Calculated properties

Formula; Space group; Case; Theory; Remark; Result
Si1 Ti2 Zn1; Pmmm, No. 47; (1 1 0)-oriented surface, 8.9 Å thick; PBE; -; WF 4.49 eV
In3P2Sb; Imm2; (010) surface, 19.4 Å film; AM05; doubtful: it includes the strain energy of another functional's geometry; γ_surf 0.63 J/m^2
Nb4NiSi; P4/mcc; Cu substituting for Ni, 1 in 4; MACE-MPA-0 (machine-learned potential); -; substitution energy 0.87 eV
Ga3 Ge2; R-3m, No. 166; neutral Ge on the Ga site (next to 9 Ga and 3 Ge), 35-atom supercell; PBE; -; DOS near EF (about ±0.4 eV) 0.439 states/eV per atom